Calculated properties

With TASK, we obtain for the point defect V_Al^{0} (next to 1 As and 3 P) in In2AlP2As (Cm, monoclinic) (supercell of 36 atoms) a net spin moment of the cell of 1 μB and a largest spin moment on one atom of 0.160 μB.
With LDA, we obtain for the point defect In_Zn in KZnSb (P-6m2, hexagonal) (site fraction 1/8) (remark: doubtful) a net spin moment of the cell of 0.089 μB and a largest spin moment on one atom of 0.005 μB.